Calculated properties

- C<sub>3</sub>H<sub>8</sub>S<sub>2</sub> (space group #14): r2SCAN+rVV10 electrons per atom (filled shells, C 2p) 3.4, band centre from the valence band top (filled shells, C 2p) -5.53 eV, electrons per atom (filled shells, H 1s) 0.6, band centre from the valence band top (filled shells, H 1s) -5.71 eV, electrons per atom (filled shells, S 3p) 4.2, band centre from the valence band top (filled shells, S 3p) -2.69 eV
- Au<sub>5</sub>In (space group #12): r2SCAN interband ε2 (0.5 eV) 63, interband ε2 (0.75 eV) 33, interband ε2 (1 eV) 15, interband ε2 (1.25 eV) 6.9, interband ε2 (1.5 eV) 5.0, interband ε2 (2 eV) 7.8